DFT results

Compound	Space group	Case	Functional	Remark	Result
Cd6S5Se	Cm, No. 8	neutral Cd monovacancy (site 3 of 6), 36 atoms per supercell, pure elements as reference	MS2	doubtful: it includes the strain energy of another functional's geometry	ΔEf 4.0 eV
Ni2VGe(010) surface	P21/m, No. 11	3.8 Å thick film	r²SCAN	-	work function 4.6 eV
ThSiSe	I4/mmm, No. 139	Sb dopant on a Si site, 1 out of 10	PET-OMat-S (machine-learned potential)	-	substitution energy E_sub -0.4 eV
SnCoMg2	P63/mmc, No. 194	In dopant on a Sn site, 1 out of 8	HSE06	-	D(E) averaged from about 0.4 eV below to about 0.4 eV above EF 0.478 states/eV per atom
Ti2Sr2O5	P4/mmm, No. 123	neutral Ti monovacancy, 36 atoms per supercell, pure elements as reference	SevenNet-0 (machine-learned potential)	-	ΔEf 1.6 eV
AuY8Ge5	I-4, No. 82	Ga dopant on a Ge site (site 1 of 2), 1 out of 10	r²SCAN	-	lattice constant a 8.831 Å; unit-cell parameter c 8.924 Å; avg. dopant–NN distance (8 neighbors) 3.068 Å; ΔV/V (per-atom volumes) 0.273 %
Cu2RhBa2	R-3m, No. 166	Zn dopant on a Cu site, 1 out of 14	HSE06	-	substitution energy E_sub -0.3 eV
Zn2Ni9Ta	P4/mmm, No. 123	-	r²SCAN	-	D(E) averaged from about 0.4 eV below to about 0.4 eV above EF 0.663 states/eV per atom; spin polarisation in the vicinity of the Fermi level -47.59 %; highest spin moment of any atom 0.500 Bohr magnetons
Bi4CdMg3Na2Rb2	Fmm2, No. 42	-	PET-MAD-S 1.6 (machine-learned potential)	-	cell volume per atom 34 A^3/atom
Zn3NiPt2La3	P-62m, No. 189	neutral native Pt interstitial, 27 atoms/cell	r²SCAN	-	maximum displacement of a host atom from its unrelaxed position 2.433 Å
C15 Al2Pu	-	Hf dopant on a Pu site, 1 out of 16	PBEsol	doubtful: the moment doesn't fit the electron count, so bands are partly filled on this k-mesh	total magnetization of the cell 5.561 Bohr magnetons; highest spin moment of any atom 4.886 Bohr magnetons
V2CaO5	Pmmn, No. 59	Se dopant on a vanadium site, 1 out of 8	HSE06	-	calculated E_gap (HOMO-LUMO) 2.666 eV; total magnetization of the cell 1 Bohr magnetons; highest spin moment of any atom 0.797 Bohr magnetons
PrAsO4	I41/a	(001) surface, 5.7 Å film	PBEsol	-	highest spin moment of any atom 1.893 Bohr magnetons
AlCu3Te4	I-42m, No. 121	neutral Al monovacancy, 32 atoms/cell	r²SCAN	-	mean radial displacement of the defect's first coordination shell (positive outward) -0.028 Å; maximum displacement of a host atom from its unrelaxed position 0.058 Å
Pt5Ta4	I4/mmm, No. 139	-	r²SCAN	-	formation enthalpy -0.5 eV per atom
NaCl-type yttrium antimonide(001) surface	-	9.2 Å thick film	HSE12	doubtful: it includes the strain energy of another functional's geometry	surface formation energy 0.6 J m-2